Compound  Case  Theory  Remark  Change in adsorption energy relative to the clean surface (positive = weaker binding) [eV]
MoO$_2$I on O-precovered Mo(110) (10.7 O/nm²)  surface cell area 1.12 nm²  RPBE//rev-vdW-DF2  the same calculation in rev-vdW-DF2 missed its lab check on clean surfaces; the layer rearranges into a higher form than its reference, and a lower one may exist; a bond is so stretched that an adsorbate may be little more than its pieces; an adsorbed state may be short-lived; the layer has a lower arrangement that the search missed  2.28